1. amorphous InGaZnO4, O atom (neighbours Ga at 1.82 Å (which has 4 O), Zn at 1.92 Å (3 O), Zn at 2.11 Å (6 O), Zn at 2.14 Å (5 O); 5.15 Å from the defect) at an O vacancy holding one H (charge 0; as H on metal; the missing O was bonded to 3 In and 1 Ga; nearest metals Ga at 1.7 Å, In at 2.0 Å, In at 2.3 Å, In at 2.5 Å and Ga at 3.4 Å): HSE06 on r2SCAN geometries (remark: a learned potential made the glass; this form is never the stable one in HSE06) integrated s spin density within the atom's PAW sphere 0.006 electrons, p-electron spin moment of the atom within its PAW sphere 0.052 electrons
2. amorphous SiO2 with 4.1 OH per nm², reaction O-H* + Ru(EtCp)2 → O-Ru(EtCp)* + EtCpH (Ru(EtCp)2 = bis(ethylcyclopentadienyl)ruthenium) at a full inhibitor layer of butyl(dimethylamino)dimethylsilane (bound by SiMe2(nBu)(NMe2) + H* → SiC6H15* + C2H7N; 2.1 per nm²), less one molecule per cell,, 1.45 nm² cell: r2SCAN+rVV10 (remark: not checked against measurements; an unconfirmed saddle; one patch of a glass that a learned potential made; the slab has a lower form) transition-state energy relative to the separated reactants 0.95 eV, activation barrier relative to the adsorbed state 2.07 eV